MnCu$_7$Al$_4$ [P-1] was studied in r²SCAN, where its ω$_p$ equals 3.99 eV, its Fermi velocity v$_F$ (rms) equals 5.16 ×10⁵ m/s, its resistivity–mean free path product (ρλ) equals 17.3 ×10⁻¹⁶ Ω m², its minimum plasma frequency equals 3.49 eV, its largest principal value of ω$_p$ equals 4.45 eV and its figure of merit ρλ along the optimal transport axis equals 14.8 ×10⁻¹⁶ Ω m². VW4Mo4 [Fmmm] was studied in r²SCAN, where its electronic density of states at the Fermi level N(E$_F$) equals 0.39 per eV per atom. Within r²SCAN, CsAsO3 [P21/c] is found to have a m$_h$* (3° from a) of 13 m_e and a m$_h$* along b of 34 m_e. Within r2SCAN+U, V4OF11 [P1] is found to have a ΔH$_f$ of -3.12 eV per atom. Y$_3$MgAgAu$_2$Cd$_2$ [Amm2] was studied in r²SCAN, where its volume-normalised absorption cross-section of a small spherical particle in water over 400–700 nm equals 24 μm²/μm³ and its volume-normalised absorption cross-section of a small spherical particle in water over 700–1350 nm equals 6.2 μm²/μm³. Mg$_2$Hg$_2$IO$_6$ [C2/m] was studied in r²SCAN, where its average volume per atom equals 15.9 Å^3/atom. AgBi2PuO8 [C2/m] was studied in r²SCAN, where its average volume per atom equals 15.4 Å^3/atom. Within r²SCAN, Pt$_3$In$_2$Sn$_2$ [C2/m] is found to have an ε$_2$^inter(3 eV) of 13 and an ε$_2$^inter(5 eV) of 8.8.